dried amorphous SiO2, with strained, exposed Si and 1.4 free OH per nm², reaction [C6H6N]* + Ru(tmm)(CO)3 → [C6H6N]Ru(tmm)(CO)2* + CO (Ru(tmm)(CO)3 = tricarbonyl(trimethylenemethane)ruthenium) at a full inhibitor layer of aniline (bound by aniline → C6H6N* + H*; 1.4 per nm²), less one molecule per cell,, 1.45 nm² cell; rev-vdW-DF2//r2SCAN+rVV10 (remark: not checked against measurements; one patch of a glass that a learned potential made; the separated products may be too high; the slab has a lower form); reaction energy (from the separated reactants to the separated products) 1.58 eV
elementary step Zn(C2H5)(acac)* → Zn(C2H5)* + acac* over the Ru(0001) slab, acac: acetylacetonate; RPBE//rev-vdW-DF2 (remark: this method puts whole depositions too far uphill); reaction energy (each species adsorbed separately) -0.55 eV
the reaction C2H4* + O* → CH2CH* + OH* on Ni(111); optB88-vdW//rev-vdW-DF2 (remark: not checked against measurements); reaction energy (each species adsorbed separately) 0.27 eV
W(110) with 3.5 Br per nm² on its terrace, etch step *WBr2 + *Br → WBr3(g) (the W is an adatom, and takes Br from the terrace), 1.13 nm² cell; RPBE//r2SCAN+rVV10 (remark: not checked against measurements); reaction energy (to the adsorbed products, before desorption) 0.57 eV
the reaction SiI(CH3)3* → SiI(CH3)2* + CH3* on Mo(110); r2SCAN+rVV10//rev-vdW-DF2 (remark: not checked against measurements); reaction energy (each species adsorbed separately) 0.73 eV
hydrogenated amorphous silicon carbonitride (SiCN:H) with 39% H (modelled as Si36N22C28H54), reaction Si-N + HF → Si-F + H-N of one molecule with one Si-N bond, lowest found in a search over such bonds; rev-vdW-DF2 on r2SCAN+rVV10 geometries (remark: the same calculation in r2SCAN+rVV10 missed its lab check on reaction energies; the glass is a bond-switching model); reaction energy (from the free gas and the empty glass, negative if favourable) -1.91 eV
the reaction hfac* → CF3C(O)CC(CF3)O* + H* on Al-terminated θ-CuAl2(001), hfac: hexafluoroacetylacetonate; optB88-vdW//rev-vdW-DF2 (remark: not checked against measurements; the surface itself rearranges); reaction energy (each species adsorbed separately) 0.93 eV
Al–I bond scission in Al(Me-amd)I2* yielding Al(Me-amd)I* + I* on the Al/Sc termination of Al3Sc(111), Me-amd: N,N'-dimethylacetamidinate; optB88-vdW//rev-vdW-DF2 (remark: this method puts whole depositions too far uphill; an adsorbate has partly split); reaction energy (each species adsorbed separately) -0.15 eV
dissociation of adsorbed NH into adsorbed H and N on Al-terminated Al3Ta(110); RPBE//rev-vdW-DF2 (remark: not checked against measurements); reaction energy (each species adsorbed separately) 0.99 eV
conversion of adsorbed CH3NC(CH3)NCH and adsorbed oxygen into adsorbed CH3NC(CH3)NC and adsorbed OH on Ir(111); RPBE//rev-vdW-DF2 (remark: not checked against measurements); reaction energy (each species adsorbed separately) -0.10 eV
H-elimination step cyclo[CH(CH2CH3)CH2CH2CH2CH2]* → cyclo[C(CH2CH3)CH2CH2CH2CH2]* + H* on an Co(0001) slab; r2SCAN+rVV10//rev-vdW-DF2 (remark: not checked against measurements); reaction energy (each species adsorbed separately) 0.57 eV
reaction Rh(acac)(CO)2* → Rh(CO)2* + acac* on Al/Rh-terminated RhAl(110), acac: acetylacetonate; r2SCAN+rVV10//rev-vdW-DF2 (remark: this method puts whole depositions too far uphill); reaction energy (each species adsorbed separately) -0.65 eV
clean Cu(111) surface, reaction C2H3O2* + H2 → AcOH + H* at a full inhibitor layer of acetic acid (bound by AcOH → C2H3O2* + ½ H2; 6.7 per nm²), surface cell area 1.48 nm²; r2SCAN+rVV10 (remark: this method missed its lab check on layers' densities and losses; other bonds change too); reaction energy (from the separated reactants to the adsorbed products) 0.13 eV; reaction energy (from the separated reactants to the separated products) 0.86 eV; desorption energy of the gaseous product 0.73 eV
the reaction CCHCHCCO* → CCHCHC* + CO* on Rh(211); r2SCAN+rVV10//rev-vdW-DF2 (remark: not checked against measurements; the slab's lower magnetic state isn't used); reaction energy (each species adsorbed separately) -1.13 eV
amorphous Si2N2O with surface coverages of 1.7 nm⁻² for NH2, 3.4 nm⁻² for OH and 3.4 nm⁻² for NH, reaction N-H* + PH2(tBu) → N-PH(tBu)* + H2 (PH2(tBu) = (tert-butyl)phosphine), surface cell area 1.18 nm²; ωB97M-V//r2SCAN+rVV10 (remark: not checked against measurements; its edge-sharing tetrahedra may be unusually reactive; one patch of a glass that a learned potential made; the slab has a lower form); reaction energy (from the separated reactants to the separated products) -0.09 eV
reaction Ti(N(CH3)2)4* → Ti(CH3NCH2)(N(CH3)2)3* + H* on Al-terminated γ-TiAl(110); r2SCAN+rVV10//rev-vdW-DF2 (remark: this method puts whole depositions too far uphill; the slab's lower magnetic state isn't used); reaction energy (each species adsorbed separately) -0.46 eV
*CH3CH2CH3 → *CH3CH2CH2 + *H on t-WSi2(112) (tetragonal phase, Si-terminated); rev-vdW-DF2 (remark: not checked against measurements); reaction energy (each species adsorbed separately) -0.86 eV
reaction SiH3I* → SiH2I* + H* on Si-terminated ZrSi2(021) (axes c < a < b); optB88-vdW//rev-vdW-DF2 (remark: not checked against measurements); reaction energy (each species adsorbed separately) -1.20 eV
SiH2SiH2_ads → 2 SiH2_ads on TiSi(210) (Si termination, b < c < a); rev-vdW-DF2 (remark: not checked against measurements); reaction energy (each species adsorbed separately) 0.38 eV
decomposition of surface-bound SiCl2N(CH3)2 to surface-bound N(CH3)2 and SiCl2 on silicon-terminated Mo3Si(110); optB88-vdW//rev-vdW-DF2 (remark: not checked against measurements); reaction energy (each species adsorbed separately) 0.39 eV
2×1 reconstruction of the clean Si(001) surface, reaction SiCl2(g) → SiCl2* (addition to dangling bonds; the Si atom bridges the two sites) at the two atoms of one dimer (bare Si and bare Si), 2.36 nm² supercell; r2SCAN+rVV10 (remark: not checked against measurements); reaction energy (from the separated reactants to the product) -2.67 eV
amorphous Si3N4 with 4.3 F and 4.3 NH per nm², reaction N-H* + MoCl5 → N-MoCl4* + HCl, 1.16 nm² cell; r2SCAN+rVV10 (remark: not checked against measurements; its edge-sharing tetrahedra may be unusually reactive; one patch of a glass that a learned potential made; the slab has a lower form); reaction energy (from the separated reactants to the adsorbed products) -0.85 eV; reaction energy (from the separated reactants to the separated products) -0.43 eV; desorption energy of the gaseous product 0.42 eV
a-HfO2 with a surface OH coverage of 6.7 per nm², reaction [C4H9S]* + Hf(MeCp)2Me2 → Me* + [C4H9S]Hf(MeCp)2Me (Hf(MeCp)2Me2 = dimethylbis(methylcyclopentadienyl)hafnium) at a full inhibitor layer of butanethiol (bound by BuSH + OH* → C4H9S* + H2O; 3.3 per nm²), surface cell area 1.19 nm²; rev-vdW-DF2//r2SCAN+rVV10 (remark: not checked against measurements; in the adsorbed product the ligand only bridges to the surface; one patch of a glass that a learned potential made); reaction energy (from the separated reactants to the adsorbed products) 0.69 eV
hydroxylated m-ZrO2(-111) with 4.5 bridging OH/nm², reaction O-H* + Ru(tmm)(CO)3 → O-Ru(CO)3(tmm·H)* (Ru(tmm)(CO)3 = tricarbonyl(trimethylenemethane)ruthenium) at a full inhibitor layer of butanethiol (bound by BuSH + OH* → C4H9S* + H2O; 3.0 per nm²), less one molecule per cell,, surface cell area 1.33 nm²; rev-vdW-DF2//r2SCAN+rVV10 (remark: not checked against measurements; other bonds change too); reaction energy (from the separated reactants to the adsorbed products) -0.04 eV
amorphous WO3 with 4.1 OH per nm² (a model of tungsten's native oxide), reaction O-H* + HfCp(OMe)3 → O-Hf(C5H5)(OMe)2* + MeOH (HfCp(OMe)3 = (cyclopentadienyl)trimethoxohafnium), 1.46 nm² cell; r2SCAN+rVV10 (remark: not checked against measurements; one patch of a glass that a learned potential made); reaction energy (from the separated reactants to the adsorbed products) -1.91 eV; reaction energy (from the separated reactants to the separated products) -1.77 eV; desorption energy of the gaseous product 0.14 eV
Co(CO)3(ads) → Co(CO)2(ads) + CO(ads) on mixed-terminated (Co/Si) CoSi2(110); optB88-vdW//rev-vdW-DF2 (remark: this method puts whole depositions too far uphill); reaction energy (each species adsorbed separately) -0.36 eV
reaction HBr* + O* → OH* + Br* on Mo/N-terminated β-Mo2N(001); r2SCAN+rVV10//rev-vdW-DF2 (remark: not checked against measurements); reaction energy (each species adsorbed separately) -2.03 eV
elementary step SiF3I* → SiF2I* + F* at the Ni/Si-terminated (111) surface of NiSi; RPBE//rev-vdW-DF2 (remark: not checked against measurements); reaction energy (each species adsorbed separately) -1.02 eV
4H-SiC(0001), with one H on each top Si atom, etch step (*C)SiH3 + H(g) → *CH + SiH3(g) (H• breaking the last Si-C back bond, from the C side; once the site has reacted with 2 H2), 0.98 nm² cell; HSE06-D3(BJ)//r2SCAN+rVV10 (remark: not checked against measurements; may include the relief of strain in an etched pit; on the hexagonally stacked one of this polytype's two terraces); reaction energy (from the separated reactants to the separated products) -1.69 eV
amorphous MoO3 slab with a surface OH density of 4.1 per nm², modeling the native oxide on molybdenum, reaction HfI4 → HfI3* + I*, surface cell area 1.46 nm²; r2SCAN+rVV10 (remark: not checked against measurements; one patch of a glass that a learned potential made; the path is probably at a poor site); reaction energy (from the separated reactants to the adsorbed products) -1.32 eV
Si0.5Ge0.5(100)-(2×1), with one Cl on each dimer atom, etch step (*Ge)(*Si)SiCl2 → the surface without it + SiCl2(g) (SiCl2 leaving; once the site has reacted with 1 HCl), 1.22 nm² cell; HSE06-D3(BJ)//r2SCAN+rVV10 (remark: r2SCAN+rVV10 missed its lab check on desorption; includes the strain of a crowded layer; one random arrangement of the alloy); reaction energy (to the separated products) 3.16 eV